First-principles data

Nb4GeC2Sb (P-6m2), neutral C-site vacancy (VC), 32-site supercell, all Δμ = 0 relative to the elemental phases by HSE06 (remark: doubtful: it includes the strain energy of another functional's geometry) => energy of formation 2.1 eV
Ti2NbSi2 (P4/mbm), neutral Nb-site vacancy (VNb), 30-site supercell, all Δμ = 0 relative to the elemental phases by revTPSS (remark: doubtful: it includes the strain energy of another functional's geometry) => energy of formation 3.9 eV
YScN2 (C2/m), neutral Sc self-interstitial (Sc_{i}), 32-site supercell, all Δμ = 0 relative to the elemental phases by HSE06 (remark: doubtful: it includes the strain energy of another functional's geometry) => energy of formation 5.8 eV
Sr6IrPt (P-31c), neutral Sr vacancy, 32-atom cell, from the pure elements by PBEsol => energy of formation 2.3 eV
HfTi3Mo4C8 (P2/m), neutral C-site vacancy (VC) (site 3 of 3), 32-site supercell, all Δμ = 0 relative to the elemental phases by HSE06 (remark: doubtful: it includes the strain energy of another functional's geometry) => energy of formation -0.4 eV
MgAu5Bi (P4/mmm), neutral Au interstitial, 28-atom cell, from the pure elements by LAK (remark: doubtful: it includes the strain energy of another functional's geometry) => energy of formation 0.4 eV
Cd7HgSe7Te (Cm), neutral Se-site vacancy (VSe) (site 5 of 7), 32-site supercell, all Δμ = 0 relative to the elemental phases by PBEsol => energy of formation 2.7 eV
Ca2Pt4Zn3Ga (P-4m2), neutral Ga-on-Pt antisite (site 1 of 3), 30-atom cell, from the pure elements by rev-vdW-DF2 (remark: doubtful: it includes the strain energy of another functional's geometry) => energy of formation 1.0 eV